Simulation summary

crystal	symmetry	functional	result
(0001) CaSb$_{2}$Te$_{4}$ surface	R$\bar{3}$m	DFT-r2SCAN	surface formation energy 0.04 J m-2
(0 0 1) As$_{3}$Rh$_{4}$Si surface	Pm	DFT-r2SCAN	surface formation energy 1.06 J m-2
BiCuPdS3	P212121	QSGW	calculated bandgap 1.26 eV
(1 1 1) CRh$_{3}$Sm surface	Pm$\bar{3}$m	DFT-r2SCAN	surface formation energy 1.74 J m-2